## Zr4CuP [P4/mcc], (001) surface plane, outermost layer a half-occupied layer of CuP, subsurface 4 Zr
r2SCAN results
WF: 4.11 eV

## TbV4Fe8 [I4/mmm], (101) surface plane, outermost layer TbV2Fe2, subsurface Fe
r2SCAN results
WF: 4.05 eV

## Ca5Ge3 [I4/mcm], (112) surface plane, outermost layer a half-occupied layer of Ca, subsurface Ca
r2SCAN results
WF: 2.36 eV

## Sr2Cu6P5 [I4/mmm], (101) surface plane, outermost layer Cu, subsurface P, P, Cu and Sr
r2SCAN results
WF: 3.96 eV

## Ba2YbReO6 [Fm-3m], (111) surface, ending in BaO3 over Re
r2SCAN results
WF: 2.34 eV

## AgAuS4 [P2/c], (102) surface, ending in 2 S over AgAu
r2SCAN results
WF: 5.63 eV

## Ti2Bi [I4/mmm], (001) surface plane, outermost layer Bi, subsurface Ti
r2SCAN results
WF: 3.67 eV

## Ta6Co16Si7 [Fm-3m], (110) surface, ending in Ta2Co8Si3 over 2 Co
r2SCAN results
WF: 4.57 eV